First-principles data

crystal  space group  theory  remark  energy of mixing from GeSi3 and SnSi3 in the Cmcm structure [meV/atom]
SnGeSi₆  Amm2  PW91  doubtful: it includes the strain energy of another functional's geometry  -8.084